DFT results

* rhombohedral AlInSc2N4(11-20) in R-3m, No. 166, film 7.9 angstroms in thickness: DFT (LDA) (remark: doubtful: it includes the strain energy of another functional's geometry) surface energy 2.68 J/m2
* CsCl-type ScMg(110), film 10.1 angstroms in thickness: SevenNet-0 (machine-learned potential) surface energy 0.83 J/m2
* monoclinic ZnMgO2 in P2, No. 3, substitutional Ga impurity at the Zn site (site 3 of 4), doped with 25% gallium: DFT-PBEsol lattice constant a 5.276 Å, lattice constant b 6.033 Å, lattice constant c 5.294 Å, mean distance from the doped site to its 6 nearest neighbours 2.065 Å, change in volume per atom 3.387 %
* diamond (carbon): DFT-r2SCAN lattice constant a 3.563 Å; vs measured: a = 3.567 Å (diamond, 298 K, recovered after high-pressure laser heating, powder XRD)
* tetragonal AlNaGe(100) in P4/nmm, No. 129, film 6.3 angstroms in thickness: DFT-PBE mean distance to the nearest neighbour 2.764 Å, distance between the film's outermost nuclei 4.581 Å, shortest distance between two atoms 2.517 Å
* tetragonal CdTeMoO6 in P-421m, No. 113, freestanding sheet, 2 ML: PBE+D3(BJ) mean distance to the nearest neighbour 1.867 Å, height between the outermost atoms 16.99 Å, mean spacing of the layers 9.116 Å
* wurtzite gallium antimonide(10-10), film 3.7 angstroms in thickness: DFT-PBEsol electron affinity 3.76 eV; vs measured: GaSb (F-43m): electron affinity 4.06 eV (approximate value)
* trigonal VTi2CN2(10-10) in P-3m1, No. 164, film 10.4 angstroms in thickness: PET-OMAD-S (machine-learned potential) surface energy 3.08 J/m2